Simulation summary

| compound | system | functional | remark | log10 of the first-order rate constant for reaction of the adsorbed species, in s⁻¹, at 250 °C |
|---|---|---|---|---|
| clean W(110) | reaction [C5H14NSi]* + HfCp(NMe2)3 → NMe2* + [C5H14NSi]Hf(C5H5)(NMe2)2* (HfCp(NMe2)3 = (cyclopentadienyl)tris(dimethylamido)hafnium) at a full inhibitor layer of (dimethylamino)trimethylsilane (bound by SiMe3(NMe2) → SiC5H14N* + ½ H2; 2.0 per nm²), cell footprint 1.48 nm², gas pressure set to 10 Pa | transition-state theory on rev-vdW-DF2//r2SCAN+rVV10 | not checked against measurements; from a constrained structure, not a true saddle; with estimated vibrations | -21.4 |
| a-SiO2 slab with 4.1 surface OH per nm² | reaction O-H* + Si3H8 → O-SiH2(SiH3)* + SiH4, cell footprint 1.45 nm², gas pressure set to 10 Pa | transition-state theory on optB88-vdW//r2SCAN+rVV10 | r2SCAN+rVV10 missed its lab check on sticking probabilities; one patch of a glass that a learned potential made; the slab has a lower form; with estimated vibrations | -5.9 |
| a-Si3N4 slab terminated by NH2 (4.3 nm⁻²) and NH (4.3 nm⁻²) | reaction [C5HF6O2]* + Ru(EtCp)2 → EtCp* + [C5HF6O2]Ru(EtCp) (Ru(EtCp)2 = bis(ethylcyclopentadienyl)ruthenium) at a full inhibitor layer of hexafluoroacetylacetone (enol) (bound by Hhfac + NH2* → C5HO2F6* + NH3; 1.7 per nm²), less one molecule per cell,, cell footprint 1.16 nm², gas pressure set to 10 Pa | transition-state theory on HSE06-D3(BJ)//r2SCAN+rVV10 | not checked against measurements; from a constrained structure, not a true saddle; its edge-sharing tetrahedra may be unusually reactive; one patch of a glass that a learned potential made; the slab has a lower form; with estimated vibrations | -46.3 |
| clean Ru(0001) | reaction [C2H3O2]* + AlMe3 → Me* + [C2H3O2]AlMe2* (AlMe3 = trimethylaluminium) at a full inhibitor layer of acetic acid (bound by AcOH → C2H3O2* + ½ H2; 7.6 per nm²), less one molecule per cell,, cell footprint 1.57 nm², gas pressure set to 10 Pa | transition-state theory on rev-vdW-DF2//r2SCAN+rVV10 | not checked against measurements; a higher saddle may lie on the way; an unconfirmed saddle; with estimated vibrations | 4.9 |
| a-Al2O3 slab with 7.2 surface OH per nm² | reaction Si(nBu)(OH)3 → C4H11O3Si* + H* (by O-H scission; Si(nBu)(OH)3 = butyltrihydroxysilane), cell footprint 1.11 nm², gas pressure set to 10 Pa | transition-state theory on rev-vdW-DF2//r2SCAN+rVV10 | this method missed its lab check on sticking probabilities; crowded by its periodic images; one patch of a glass that a learned potential made; the slab has a lower form | 9.0 |
| 2×1-reconstructed Si(100) with both atoms of each dimer terminated by one H apiece | reaction Si-H* + Si2Cl6 → Si-Si(SiCl3)Cl2* + HCl, cell footprint 1.18 nm², gas pressure set to 10 Pa | transition-state theory on rev-vdW-DF2//r2SCAN+rVV10 | this method missed its lab check on sticking probabilities; with estimated vibrations | -3.4 |
| a-HfO2 slab with 6.7 surface OH per nm² | reaction O-H* + HfCp2Me2 → O-Hf(C5H5)Me2* + CpH (HfCp2Me2 = bis(cyclopentadienyl)dimethylhafnium), cell footprint 1.19 nm², gas pressure set to 10 Pa | transition-state theory on rev-vdW-DF2//r2SCAN+rVV10 | this method missed its lab check on sticking probabilities; one patch of a glass that a learned potential made; with estimated vibrations | -0.5 |